WSeS in P-3m1 | r2SCAN and r2SCAN+rVV10 | electronic permittivity 11.3 | ionic permittivity 0.08 | refractive index 3.36 | birefringence 1.314 | reflectance below the gap 0.293 | electronic polarisability 10.7 Å³ per formula unit
Ba4Se3S in R-3m | r2SCAN+rVV10 | volume 35 Å³/atom